crystal & symmetry & functional & result \\
\hline
barium monosulfide & P6$_3$/mmc & r²SCAN + SOC & valence spin splitting 0.00 meV; valence spin splitting coefficient α 0.00 eV Å; conduction spin splitting 0.00 meV; conduction spin splitting coefficient α 0.00 eV Å \\
C8H11N7O5 & P-1 & r²SCAN+rVV10 & nearest neighbours (H–O) 0.98 Å; nearest neighbours (C–H) 1.08 Å; nearest neighbours (O–N) 1.22 Å; nearest neighbours (C–N) 1.33 Å; nearest neighbours (N–N) 1.34 Å \\
Na$_2$Li$_2$NiTeO$_6$ & C2 & HSE06 & computed band gap 4.2 eV \\
AcZnPuO6 & P312 & r²SCAN+U & electrons per atom (filled shells, Pu 6d) 1.6; band centre from the valence band top (filled shells, Pu 6d) -3.64 eV; electrons per atom (filled shells, Pu 5f) 4.7; band centre from the valence band top (filled shells, Pu 5f) -2.02 eV; electrons per atom (filled shells, O 2p) 4.6; band centre from the valence band top (filled shells, O 2p) -2.21 eV \\